At the r²SCAN+rVV10 level, a wurtzite Al0.67Sc0.33N(0001) film sandwiched between two Mo(110) electrodes under short-circuit boundary conditions (8 cation planes thick, ordered alloy with zigzag chains of the rarer cation, bcc Mo strained to fit the film, single domain, with 1/3 O added for each outermost cation at its top interface) (remark: not checked against measurements; an interface reacted) shows a change in mean electron barrier of both interfaces on polarization reversal (P_up − P_down) of -0.29 eV, an energy difference between polarization states (up minus down) of -0.67 J/m2 and a first-order offset voltage applied to the top electrode to make P_up and P_down equally stable of 0.31 V.
According to TASK on r²SCAN+rVV10 geometries, a wurtzite Al0.67Sc0.33N(0001) film sandwiched between two Pt(111) electrodes under short-circuit boundary conditions (8 cation planes thick, ordered alloy with zigzag chains of the rarer cation, fcc Pt strained to fit the film, single domain, with 1/3 O added for each outermost cation at its top interface) (remark: not checked against measurements; an interface reacted) has a change in mean electron barrier of both interfaces on polarization reversal (P_up − P_down) of -0.61 eV.